## amorphous Si2N2O surface terminated with 1.7 NH2, 3.4 OH and 3.4 NH groups per nm², reaction O-H* + Ge2H6 → O-GeH2(GeH3)* + H2, lateral cell area: 1.18 nm²
r2SCAN+rVV10 results
remark: its edge-sharing tetrahedra may be unusually reactive; one patch of a glass that a learned potential made; the slab has a lower form
newly formed Ge-O bond length in the product: 1.83 angstrom

## bare Ru(0001), reaction Mo(PhEt)2 → C16H19Mo* + H* (by C-H scission; Mo(PhEt)2 = bis(ethylbenzene)molybdenum), 1.01 nm² cell
RPBE//r2SCAN+rVV10 results
remark: r2SCAN+rVV10 missed its lab check on barriers; crowded by its periodic images; the adsorbed molecule has a nearly broken bond
ΔE‡ (from the adsorbed state): -0.02 eV

## WSi2 (I4/mmm), cobalt substituting for tungsten
RPBE on r2SCAN geometries results
local magnetic moment on Co: 0.86 μB

## gaseous ZnMe, name: methylzinc
PBE0-D3(BJ)//ωB97X-D3(BJ) results
remark: not checked against measurements
IE_v: 7.36 eV
adiabatic ionization energy (AIE): 7.30 eV
EA_v: 0.67 eV
electron affinity (adiabatic): 0.75 eV
VDE (anion): 0.78 eV

## aqueous [Ni(C3H2O4)2(H2O)2]²⁻, octahedral, triplet, ligand bound by 4 carboxyl O; ligand, in any protonation state: malonate
B3LYP-D4/C-PCM with 12 explicit outer waters results
mean length of the Ni–O bonds to the ligand's carboxyl donors: 2.058 angstrom
average Ni–Ow bond distance: 2.123 angstrom
H-bond count with outer waters (solute as donor): 4
count of accepted hydrogen bonds from outer-sphere water: 10

## amorphous SiO2 with 4.1 OH per nm², C atom (in C7H9O2Si; bonded to H and 2 C; one of 5 alike) of the adsorbed product of the step O-SiPh(OMe)2* + H2O → O-SiPh(OH)(OMe)* + MeOH (earlier: SiPh(OMe)3 binds at O-H and loses OMe as MeOH), coverage 0.69 per nm²
PBEsol ΔSCF on r2SCAN+rVV10 geometries results
remark: not checked against measurements; one small patch, and a learned potential made the glass; the surface is metastable, as it has a lower form; the product may have lower forms
core-level C 1s binding-energy shift (relative to C bonded to H and 2 C in gaseous SiPh(OMe)3, 1.39 and 1.40 Å from its heavy neighbours): -0.34 eV

## TiN (Fm-3m), stretched along [100] with all other stress components relaxed to a constant 2 GPa hydrostatic tension, stress and strain in excess of their hydrostatic values
DFT-r2SCAN results
true axial stress σt under 1% tensile strain: 5.33 GPa
true axial stress σt under 2.5% tensile strain: 12.1 GPa
true axial stress σt under 5% tensile strain: 20.7 GPa
true axial stress σt under 7.5% tensile strain: 26.9 GPa

## Si(100)(2×1) with 0.5 ML OH and 0.5 ML H paired on each dimer, with OH confined to one side of the row, surface Si atom (bonded to O and 2 Si, and to O of the adsorbate; 1.5 Å below the adsorbate-free surface's top heavy atom) beside reacted CO2 (inserted into a surface Si-Si bond), surface concentration Γ = 0.85 nm⁻²
PBEsol ΔSCF on r2SCAN+rVV10 geometries results
remark: other products may be lower
Si 2p3/2 BE (vs. E_vac of the adsorbate-free surface, one-point calibration to experiment): 105.32 eV
ΔEB(Si 2p3/2) relative to the substrate line: 1.61 eV